First-principles data

Formula	Symmetry	Case	Functional	Remark	Result
a regular Hf-O bond near the interface of HfO2/nitrided SiO2 on Si(001)	-	1.1 Å into the amorphous SiO2 from interface 2, the first interface of SiO2 with HfO2, total charge 0, reaction: Hf-O + HF → Hf-F + H-O	RPBE	one path at one site in one model; may include a change elsewhere in the stack; the end is hardly a minimum; not checked against measurements	total-energy change from initial to final state 1.99 eV
clean (0001) surface of ruthenium	-	band of the skeletal bend at CH bonded to two C and Ru (mixed with the Ru-C stretch of CH bonded to two C and Ru; the lower in wavenumber of 2 such; one mode per cell) at the reacting site after the step C5H5* → C5H4* + H* (earlier: Cp is adsorbed alone), A_cell = 1.0 nm²	PBEsol	such values missed their lab check in r2SCAN+rVV10; the product may have lower forms	ν̃_harm 618 cm⁻¹
OH-covered m-ZrO₂(001) with 7.5 nm⁻² bridge-bonded OH, after one-for-one Br-for-OH exchange of 1.9 OH nm⁻²	-	A = 1.07 nm² per surface cell	r2SCAN+rVV10	from a provisional projection	ICOHP(Br-Zr), mean for added Br bonded to 2 Zr -2.30 eV; average covalent bond order ICOBI between Br and Zr for newly added Br bonded to 2 Zr 0.43
the gas-phase reaction Ti(C5Me5)H(OMe)2 → Ti(C5Me5)(OMe) + MeOH	-	-	transition-state theory on r2SCAN-D4//PBE0-D3(BJ)	not checked against measurements; the saddle lies below the separated products; the program warned about an electronic state; the products need a change of spin	log10 of the high-pressure-limit rate constant in s⁻¹ at 300 °C -7.5
(2×1) Ge(100) with one hydrogen atom chemisorbed on each atom of the surface dimers	-	etch step (*Ge)2(*GeH)Ge• + PF5(g) → (*Ge)2(*GeH)GeF + PF4(g) (the dangling bond taking F from PF5), 1.28 nm² slab model	RPBE//r2SCAN+rVV10	r2SCAN+rVV10 missed its lab check on barriers; a state is metallic, and so sensitive to the k-mesh; other bonds change too; semilocal DFT tends to lower or remove radicals' barriers	reaction barrier measured from the adsorbed initial state 0.69 eV; TS energy relative to isolated reactants 0.64 eV; reverse barrier from the adsorbed products 0.18 eV; overall energy barrier (largest increase from any state to a subsequent one, including desorption) 0.69 eV
gas-phase conversion of Ga(CH₃O)(CH₃)₂ to Ga(CH₃O)₂(CH₃) via protonolysis by CH₃OH with release of CH₄	-	-	r2SCAN-D4//ωB97X-D3(BJ)	-	enthalpy of reaction at 298 K -77.9 kJ mol⁻¹
bimolecular surface reaction of Al(CH₃)₃ and NiCl₂ adsorbates to Al(CH₃)₃Cl and NiCl adsorbates on the (111) face of nickel	-	-	RPBE//rev-vdW-DF2	this method puts whole depositions too far uphill; a bond is so stretched that an adsorbate may be little more than its pieces	reaction energy at infinite separation of the adsorbed species 0.30 eV
the reaction MoH2Cp2* → MoHCp2* + H* on Si-terminated Mo5Si3(110)	-	-	r2SCAN+rVV10//rev-vdW-DF2	this method puts whole depositions too far uphill	reaction energy at infinite separation of the adsorbed species -0.91 eV
reaction Zr(CH3)2Cp2* → Zr(CH3)2(Cp)* + (Cp)* on Al-terminated D023-ZrAl3(110)	-	-	RPBE//rev-vdW-DF2	the barrier may be far too high, as the path may not begin at the reactant's lowest pose; the saddle is mainly another motion than the bond's breaking; the reactant is unbound in this method, so this means little	barrier height from the adsorbed reactant to the transition state 1.72 eV
IGZO	P2/m, no. 10	Sn at the In position adjacent to N at the O position (Sn_{In}–N_{O}), ordered cations, In site: 6 O, ⟨d⟩ = 2.19 Å, O site: 1 Ga + 3 In, ⟨d⟩ = 2.15 Å, M = 1 μB (q = +3) and 2 μB (q = +2), metastable state for q = +2	r2SCAN	it has rearranged away from the named sites; one charge is never the lowest (negative U); the pair isn't bound at some charges; one vibration describes it poorly; from an extrapolated curve; such values missed their lab check	Huang-Rhys parameter for charge state +2, from the relaxed geometry of charge state +3 46
Mg at the coincidence interface of Ru(0001) with bcc Ta(110)	-	solute coverage 1 atom per 0.76 nm², 6:5 coincidence cell, 19.5° rotation, Ta strained 0.2% and -1.8%	r2SCAN	not checked against measurements; an idealized interface, with no sites tried inside the Ta; the conductor would break within itself first	E_seg^FS, solute from a bulk substitutional site in Ru to the Ru fracture surface (negative = binding) -1.71 eV
bare Cu(111)	-	surface Cu atom (bonded to 9 Cu, and to Al of the adsorbate; level with the adsorbate-free surface's top heavy atom; one of 2 alike) beside the adsorbed product of the step AlCl3 → AlCl2* + Cl*, coverage 1.14 per nm²	r2SCAN on r2SCAN+rVV10 geometries	the product may have lower forms	initial-state Bader charge of Cu (no core hole) -0.37 e; atoms-in-molecules (AIM) charge on Cu with the core vacancy present and its charge counted 0.15 e
silicon	-	substitutional Sn atom adjacent to a substitutional Pt atom (Sn_{Si}–Pt_{Si}), charge +1, spin 1/2, about Cs symmetry, nucleus: Si with 1 Pt at 2.34 Å and 3 Si at 2.34 to 2.39 Å, 4.04 Å from the atom with the most spin, mean of 2 alike	HSE06	the isotropic part lacks core polarization	²⁹Si isotropic hyperfine coupling constant -14.0 MHz; ²⁹Si anisotropic hyperfine parameter b (with A∥ = a + 2b) -7.31 MHz
N on O's site near the interface of amorphous HfO2 on amorphous InGa3Zn2O8	-	0.6 Å into the amorphous InGa3Zn2O8 from interface 1, at a site bonded to 1 Ga + 1 Hf + 1 Zn, Fermi level at the VBM of amorphous InGa3Zn2O8, against N2 molecules and O2 molecules	r2SCAN	one site in one model; includes a wider rearrangement of the stack; not converged with the cell's size; not checked against measurements	defect formation energy in charge state +4 -1.76 eV; defect formation energy in charge state +3 -0.62 eV; defect formation energy in charge state +2 0.75 eV; defect formation energy in charge state +1 2.61 eV
bare hexagonal La2O3(0001)	-	ligand transfer O* + SOCl2 → O-SOCl* + Cl*, which hands Cl to a top La atom (originally bonded to 6 O), 1.20 nm² cell	HSE06-D3(BJ)//r2SCAN+rVV10	not checked against measurements; the ligand ends on another atom	ΔE_rxn (separated reactants → product, most favourable site found) -3.37 eV
interface-adjacent O vacancy for o-Hf₀.₅Zr₀.₅O₂(100) on a-Al₂O₃	-	interface 1, depth 4.2 Å into a-Al₂O₃, 3 aluminum neighbors	HSE06	one site in one model; not converged with the cell's size; a lower structure may be missing; this method missed its lab check; includes rebonding	total mass-weighted displacement, +2/0 10.3 amu^½ Å
Ta2AlC	P63/mmc	Si on Ta's site	r2SCAN	not checked against measurements	solution energy of Si relative to bulk Si and bulk Ta 3.86 eV
6-cation-layer rutile (P42/mnm) GeO₂(101) slab in vacuum	-	(2×1) surface cell of 46 Å², 2 NH₃ adsorbed per side	r2SCAN+rVV10	not checked against measurements; sensitive to the arrangement of H	absolute value of the vacuum-level discontinuity across the film 0.00 eV; ionisation potential shift relative to the clean slab (measured from the bulk valence band maximum, averaged over the two faces) -1.93 eV
6-atom rhenium nucleus on the surface of monolayer MoSe₂	-	lowest-energy structure found, unreacted with the surface	PBEsol	the same calculation in r2SCAN+rVV10 missed its lab check	E_f/atom, referenced to the bulk metal 3.24 eV; energy released per atom on forming the adsorbed cluster from free gas-phase atoms (positive if exothermic) 5.55 eV
aluminum arsenide	F4̄3m, no. 216	hydrogen interstitial at the As-core 30-degree Shockley partial, Burgers vector 1/6⟨112⟩, line along ⟨110⟩, glide plane (111), core structure: glide set, with its core atoms paired along the line, one defect per 16.1 Å of line	r2SCAN	-	shortest bond length of H at the dislocation core in the -1 charge state 1.52 Å; q_Löwdin(H) at the dislocation core, defect charge q = -1 0.04 e; separation between the most favourable binding site and the centre of the dislocation core in charge state -1 1.0 Å; excess Voronoi cell volume in the defect-free core at its preferred segregation site (charge state -1) 2.9 %
loss of one F atom from adsorbed SiH₂F₂ to the Pt(111) surface, leaving SiH₂F* and F*	-	-	optB88-vdW//rev-vdW-DF2	the same calculation in rev-vdW-DF2 missed its lab check; it probably has a faster way to split; only an estimate, as no saddle converged; a reactant or product has no intact minimum	E_TS − E(gas-phase reactant) 0.57 eV
a Si vacancy with added 2 H near the interface of pseudomorphic Si0.75Ge0.25 on Si(001)	-	3.4 Å into the Si0.75Ge0.25 from interface 1	TASK	one site in one model; one charge is only metastable; the same calculation in HSE06 missed its lab check	ε(-1/-2) − E_VBM, Si₀.₇₅Ge₀.₂₅ 1.07 eV
F diffusion along the Σ3 (111)[1-10] symmetric tilt grain boundary in fcc Al	-	-	PBEsol	the same calculation in r2SCAN missed its lab check	segregation energy referenced to the solute's lowest-energy site in bulk Al (negative values favor segregation) -0.06 eV
Si0.5Ge0.5(100)-(2×1), with one Cl on each dimer atom	-	etch step (*Si)SiCl3 → *SiCl + SiCl2(g) (SiCl2 leaving; once the site has reacted with 2 Cl2), at the Si that starts bonded to Cl at 2.05, Cl at 2.05, Cl at 2.06 and Si at 2.46 Å, whose 2.06 Å bond breaks, whose 2.46 Å bond breaks, 1.22 nm² cell	RPBE//r2SCAN+rVV10	r2SCAN+rVV10 missed its lab check on barriers; includes the strain of a crowded layer; may include the relief of strain in an etched pit; one random arrangement of the alloy	reverse barrier from the adsorbed products 0.36 eV
a free-standing (-111) film of 6 cation layers cut from monoclinic (P21/c) HfO2	-	with 2 H2O taken up on each face, doped with 1 La for Hf and 1 interstitial H per 44 Å² cell, dopants in the second cation layer	r2SCAN+rVV10	not checked against measurements	average bond-vector distortion on doping, cation layer 1 counted from the dopant side 0.13 Å; average bond-vector distortion on doping, cation layer 2 counted from the dopant side 0.20 Å; average bond-vector distortion on doping, cation layer 3 counted from the dopant side 0.05 Å; average bond-vector distortion on doping, cation layer 4 counted from the dopant side 0.02 Å; average bond-vector distortion on doping, cation layer 5 counted from the dopant side 0.01 Å; average bond-vector distortion on doping, cation layer 6 counted from the dopant side 0.01 Å
antipolar orthorhombic (Pbca) HfO2 with La on 12.5% of the cation sites and compensating vacancies on 3.12% of the O sites, with the dopants clustered on neighbouring sites	-	stress-free, Hf28La4O62 cell	r2SCAN+rVV10	not checked against measurements	smallest pseudocubic lattice constant 5.064 Å; middle pseudocubic lattice parameter 5.153 Å; maximum pseudocubic lattice parameter 5.266 Å
reaction Ru(Me-amd)2(CO)2* → Ru(Me-amd)(CO)2* + Me-amd* on Al-terminated RuAl(100) precovered with 1.9 CH3CH(CH2)CH3 per nm²	-	1.61 nm² cell, Me-amd: N,N'-dimethylacetamidinate	harmonic transition-state theory on RPBE//rev-vdW-DF2	the barrier may be far too high, as the path may not begin at the reactant's lowest pose; DFT didn't follow the whole path; may be too fast, as any rise to the separated fragments isn't counted	log10(reaction probability per collision from the gas) at 300 °C, site blocking by the layer ignored -20.9
HfO₂(1̄11) in its monoclinic phase, terminated by 2.3 terminal and 2.3 bridging OH per square nanometre, with OH then replaced by F at a density of 3.1 per square nanometre	-	recoil ejection of Hf from the surface, Hf kicked along the outward surface normal, bonded by 6 Hf-O and 1 Hf-F bonds, 2.01 Å beneath the topmost atom, 1.31 nm² supercell, T = 0 K	r2SCAN molecular dynamics	not checked against measurements; may be off, as the trajectory didn't conserve energy well; it passes close to another atom; from the kinematics of one elastic head-on hit from behind, so not a sputtering threshold	minimum He ion energy needed to transfer the threshold recoil energy 276 eV; minimum Ne ion energy needed to transfer the threshold recoil energy 64.8 eV; minimum Ar ion energy needed to transfer the threshold recoil energy 39.6 eV; minimum Kr ion energy needed to transfer the threshold recoil energy 27.2 eV; minimum Xe ion energy needed to transfer the threshold recoil energy 24.2 eV; critical electron-beam energy for recoil ejection 981 keV
alpha-alumina	-	Zr at the Al position adjacent to Ca at the Al position (Zr_{Al}–Ca_{Al}), charge +1, spin 1/2, about C1 symmetry, nucleus: Zr with 6 O at 2.01 to 2.09 Å, part of the defect, 5.37 Å from the atom with the most spin	PBEsol on HSE06 geometries	-	quadrupole interaction constant eQV_zz/h for zirconium-91 -26.6 MHz; Voronoi atomic spin population ρ 0.000 electrons
amorphous In-Ga-Zn oxide (In:Ga:Zn = 2:3:1)	-	O atom (bonded to 1 In, 1 Ga and 1 Zn; 3.49 Å from the defect) at interstitial H (charge -1; as H on metal; nearest metals Ga at 1.6 Å, Ga at 2.3 Å, Ga at 2.5 Å, Ga at 2.7 Å and Ga at 3.0 Å)	r2SCAN	not checked against measurements; a learned potential made the glass; usually not the lowest form at this charge; without the cell's charged background, about 0.2 eV higher per unit of positive charge; with the core hole its sign may differ	initial-state O 1s binding energy relative to the average for oxygen in the defect-free film -0.77 eV; O 1s BE shift (initial state only, same atom, defective minus pristine) 0.02 eV
a bilayer of PtSSe (Se-Pt-S from the bottom) on SnS2 in AbC AbC stacking	-	sites lettered from the bottom, anions in capitals, strained to a common lattice	HSE06 on r2SCAN+rVV10 geometries	not checked against measurements	VBM relative to the vacuum level above (at 0.41 of the way from Γ to K) -6.949 eV; wavefunction weight on layer 1 from the bottom at the valence band edge E_v 3 %; wavefunction weight on layer 2 from the bottom at the valence band edge E_v 97 %; vacuum-aligned CBM at M (top-side vacuum reference) -5.763 eV; share of the CBM partial charge density in layer 1 from the bottom 96 %; share of the CBM partial charge density in layer 2 from the bottom 4 %
amorphous In-Ga-O with In:Ga = 1:1	-	Ga atom (bonded to 5 O; 3.99 Å from the defect) at an O vacancy (charge 0; the missing O was bonded to 3 In and 1 Ga; nearest metals In at 1.7 Å, In at 2.0 Å, In at 2.4 Å, Ga at 2.4 Å and Ga at 3.4 Å)	r2SCAN	such values missed their lab check; a learned potential made the glass	⁷¹Ga C_Q -15.9 MHz; electric-field-gradient (EFG) asymmetry η 0.43